Simulation summary

CaGaSi in Imma was studied in SG4, where its DOS near EF (about ±0.2 eV) equals 0.352 states/eV per atom.

SrMg2Sn2 in I4/mmm was studied in HISS, where its DOS near EF (about ±0.2 eV) equals 0.348 states/eV per atom, its single-crystal elastic constant C11 equals 36.95 GPa, its single-crystal elastic constant C12 equals 24.68 GPa, its single-crystal elastic constant C13 equals 34.98 GPa, its single-crystal elastic constant C33 equals 49.73 GPa and its single-crystal elastic constant C44 equals -23.79 GPa.

Zr4CN3 in Pm (in the Nb4CN3 lattice) was studied in HSE06, where its DOS near EF (about ±0.2 eV) equals 0.264 states/eV per atom.

Within r2SCAN, TiIr2Ga in I4/mmm is found to have a DOS near EF (about ±0.2 eV) of 0.238 states/eV per atom and an average electron speed at the Fermi level of 7.728 10⁵ m/s.

BaSrCuAs2 in Cmc21 was studied in PBEsol, where its DOS near EF (about ±0.2 eV) equals 0.615 states/eV per atom.

CoNi5 in P-6m2 was studied in PBEsol, where its DOS near EF (about ±0.2 eV) equals 1.555 states/eV per atom, its degree of spin polarisation around EF equals -79.02 %, its GH equals 96.51 GPa, its Hill-averaged Young's modulus equals 254.1 GPa, its single-crystal elastic constant C11 equals 380.7 GPa and its single-crystal elastic constant C12 equals 170.3 GPa.

Within PBEsol, ScZnCoGa in F-43m is found to have a DOS near EF (about ±0.2 eV) of 0.710 states/eV per atom, an average electron speed at the Fermi level of 3.505 10⁵ m/s, a GH of 35.94 GPa, a Hill-averaged Young's modulus of 98.49 GPa, a single-crystal elastic constant C11 of 149.4 GPa and a single-crystal elastic constant C12 of 115.2 GPa.

La2PtAl3 in R-3m (at 2 GPa) was studied in optB88-vdW, where its DOS near EF (about ±0.2 eV) equals 0.531 states/eV per atom.

Within r2SCAN+SOC, MoSi2-type Au2Al (under biaxial strain of +1% in the (110) plane) is found to have a DOS near EF (about ±0.2 eV) of 0.225 states/eV per atom, an average electron speed at the Fermi level of 11.88 10⁵ m/s, a total energy per atom referenced to zero strain of 1.983 meV per atom and a ⟨σ∥⟩ (tension positive) of 1.697 GPa.

Within LDA, TiNi2Al in P63/mmc is found to have a DOS near EF (about ±0.2 eV) of 0.728 states/eV per atom.

LaInSi in P63/mmc was studied in WC, where its DOS near EF (about ±0.2 eV) equals 0.276 states/eV per atom.

Within PBEsol, AuCu2Zn in I4/mmm is found to have a DOS near EF (about ±0.2 eV) of 0.286 states/eV per atom, an average electron speed at the Fermi level of 11.55 10⁵ m/s, a GH of 38.26 GPa, a Hill-averaged Young's modulus of 106.0 GPa, a single-crystal elastic constant C11 of 180.3 GPa and a single-crystal elastic constant C12 of 144.8 GPa.

K2TaRuO6 in Fm-3m was studied in TM (remark: not the ground state; doubtful: the cells may be in different spin or electronic states, so their differences needn't come from the stated change), where its DOS near EF (about ±0.2 eV) equals 0.327 states/eV per atom.

GaAl3N3As in P3m1 (under biaxial strain of -0.8% in the (0001) plane) was studied in HSE06, where its DOS near EF (about ±0.2 eV) equals 0.089 states/eV per atom, its total energy per atom referenced to zero strain equals 1.461 meV per atom and its ⟨σ∥⟩ (tension positive) equals -2.399 GPa.

Within r2SCAN+SOC, MgCo in P4/mmm is found to have a DOS near EF (about ±0.2 eV) of 0.359 states/eV per atom, a highest spin moment of any atom of 1.454 Bohr magnetons and a largest single-atom μ_orb (magnitude) of 0.060 Bohr magnetons.

Ag5In in P-62m was studied in AM05, where its DOS near EF (about ±0.2 eV) equals 0.275 states/eV per atom.

Within HSE06, Hf2B in R-3m is found to have a DOS near EF (about ±0.2 eV) of 0.419 states/eV per atom.

LaCuO in P4/nmm was studied in r2SCAN, where its DOS near EF (about ±0.2 eV) equals 0.228 states/eV per atom.

Within PBEsol, MnIrPtAu in Pmmm (remark: not the ground state) is found to have a DOS near EF (about ±0.2 eV) of 0.987 states/eV per atom, an average electron speed at the Fermi level of 3.246 10⁵ m/s, a degree of spin polarisation around EF of 37.43 %, a GH of 94.14 GPa, a Hill-averaged Young's modulus of 249.7 GPa and a highest spin moment of any atom of 3.614 Bohr magnetons.

ZnAl3 in P-6m2 was studied in BEEF-vdW, where its DOS near EF (about ±0.2 eV) equals 0.427 states/eV per atom, its average electron speed at the Fermi level equals 10.45 10⁵ m/s, its ħω_p (directional average) equals 10.80 eV, its free-carrier plasma energy in the ab plane equals 10.71 eV, its Drude plasma energy ħω_p along the c axis equals 10.97 eV and its direction-averaged ρλ equals 5.827 10⁻¹⁶ Ω m².

Y2Si3Al3 in Pmmm (in the Y2Ga3Al3 lattice) was studied in optB88-vdW, where its DOS near EF (about ±0.2 eV) equals 0.458 states/eV per atom.

SrMgPdGe2 in I-4m2 (sheared by +1.5% between the [100] and [001] axes) was studied in HSE03, where its DOS near EF (about ±0.2 eV) equals 0.293 states/eV per atom, its total energy per atom referenced to zero strain equals 0.787 meV per atom and its shear stress equals 0.778 GPa.

Within vdW-DF-cx, WSeTe in C2/m is found to have a DOS near EF (about ±0.2 eV) of 0.264 states/eV per atom.

Within HSE06, TiPt4Al3 in P4/mmm is found to have a DOS near EF (about ±0.2 eV) of 0.369 states/eV per atom.